According to r²SCAN+rVV10, a free-standing (0001) film of 6 cation layers cut from wurtzite (P63mc) GaN (2×2 cell, with 4 × (NH2⁻ added on the positive face and H⁺ added on the negative face) per 35 Å² cell) (remark: not checked against measurements) has a cation layer 1–2 spacing (numbering from the +P face) of 2.603 Å, a cation layer 2–3 spacing (numbering from the +P face) of 2.607 Å, a cation layer 3–4 spacing (numbering from the +P face) of 2.607 Å, a cation layer 4–5 spacing (numbering from the +P face) of 2.608 Å and a cation layer 5–6 spacing (numbering from the +P face) of 2.614 Å.
According to r²SCAN+rVV10, a free-standing (011) film of 10 cation layers cut from polar orthorhombic (Pca21) ZrO2 (polar axis c, bare) (remark: not checked against measurements; it may have no barrier to the lower form; only metastable) has a cation layer 1–2 spacing (numbering from the +P face) of 1.763 Å, a cation layer 2–3 spacing (numbering from the +P face) of 1.764 Å, a cation layer 3–4 spacing (numbering from the +P face) of 1.795 Å, a cation layer 4–5 spacing (numbering from the +P face) of 1.835 Å, a cation layer 5–6 spacing (numbering from the +P face) of 1.779 Å and a cation layer 6–7 spacing (numbering from the +P face) of 1.875 Å.